Calculated properties

| compound | case | functional | remark | ¹⁷O C_Q [MHz] | EFG tensor asymmetry |
|---|---|---|---|---|---|
| InGaZnO₄ in the amorphous phase | O atom (bonded to 1 In, 1 Ga and 1 Zn; 3.62 Å from the defect) at an O vacancy holding one H (charge -1; as H on metal; the missing O was bonded to 2 In and 1 Ga; nearest metals In at 1.9 Å, In at 2.5 Å, Ga at 3.1 Å, Ga at 3.7 Å and Ga at 3.8 Å) | DFT (r2SCAN) | such values missed their lab check; a learned potential made the glass; it may ionize in a larger cell; metals trap two of the electrons, and in HSE06 such forms are almost never as stable as charge +1 | 5.75 | 0.68 |